First-principles data

Mn₅NiPd₆ (space group Immm, no. 71) by DFT-r2SCAN => magnetic moment per atom 0.00 Bohr magnetons per atom
La₂CoCuZn (space group P2₁/m, no. 11) by DFT-r2SCAN => magnetic moment per atom 0.00 Bohr magnetons per atom
VMo2S4 (space group C2/c) by DFT-r2SCAN => magnetic moment per atom 0.00 Bohr magnetons per atom
K₂Sc₂USe₆ (space group C2/m, no. 12) by r2SCAN+rVV10 => magnetic moment per atom 0.00 Bohr magnetons per atom
K2UNpS4 (space group P2/m) by r2SCAN+rVV10 => magnetic moment per atom 0.00 Bohr magnetons per atom
GaTi₅Se₈ (space group P1, no. 1) by DFT-r2SCAN => magnetic moment per atom 0.29 Bohr magnetons per atom
FeRh₃ (space group I4/mmm, no. 139) by DFT-r2SCAN => magnetic moment per atom 0.00 Bohr magnetons per atom
CrFe₁₄Zn (space group Cmmm, no. 65) by DFT-r2SCAN => magnetic moment per atom 2.09 Bohr magnetons per atom
Ba₂GdAlTe₅ (space group P1̄, no. 2) by r2SCAN+rVV10 => magnetic moment per atom 0.00 Bohr magnetons per atom
CaNiIr (space group Imma, no. 74) by DFT-r2SCAN => magnetic moment per atom 0.07 Bohr magnetons per atom
HfCoGe (space group Pnma, no. 62) by DFT-r2SCAN => magnetic moment per atom 0.31 Bohr magnetons per atom
Y₂Co₁₇C (space group C2/m, no. 12) by DFT-r2SCAN => magnetic moment per atom 1.43 Bohr magnetons per atom
Cs₂N₂Br (space group C2/m, no. 12) by r2SCAN+rVV10 => magnetic moment per atom 0.00 Bohr magnetons per atom
BaRhSbF (space group P4/nmm, no. 129) by DFT-r2SCAN => magnetic moment per atom 0.08 Bohr magnetons per atom
Pb₂BiFeO₆ (space group C2/m, no. 12) by r2SCAN+U => magnetic moment per atom 0.00 Bohr magnetons per atom
La₃CuAu (space group Cmcm, no. 63) by DFT-r2SCAN => magnetic moment per atom 0.00 Bohr magnetons per atom